Compound & System & Method & Remark & Change in transition-state energy from the clean surface, with both energies relative to the gas [eV] \\
\hline
the reaction HCOOH* → CHOH* + O* on Mo(321) precovered with 2.4 (Cp) per nm² & 1.67 nm² cell & optB88-vdW//rev-vdW-DF2 & the same calculation in rev-vdW-DF2 missed its lab check on clean surfaces' barriers; the layer has a lower arrangement that the search missed; the clean surface's cell may differ in width & -0.17 \\
reaction Ru(EtCp)(dmpd)* → Ru(EtCp)* + dmpd* on Ru(10-15) precovered with 1.2 dmpd per nm² & 1.69 nm² cell, dmpd: 2,4-dimethylpentadienyl & rev-vdW-DF2 & this method missed its lab check on clean surfaces' barriers; the clean surface was searched harder than the layer & 1.92 \\
splitting of surface-bound H$_2$O$_2$ into 2 surface-bound OH fragments on rhodium(111) with a pre-existing oxygen coverage of 11.9 atoms per nm² & simulation cell of 1.01 nm² in the surface plane & RPBE//rev-vdW-DF2 & the clean surface's value is doubtful & 0.39 \\
reaction Ir(MeCp)(cod)* + O* → Ir(MeCp)* + cyclo[CH(O)CH2CH2CHCHCH2CH2CH]* on Ir(111) precovered with 5.0 O per nm² & 1.61 nm² cell, cod: 1,5-cyclooctadiene & optB88-vdW//rev-vdW-DF2 & the same calculation in rev-vdW-DF2 missed its lab check on clean surfaces' barriers; the clean surface's value is doubtful; DFT didn't follow the whole path; the clean surface's cell may differ in width & 0.42 \\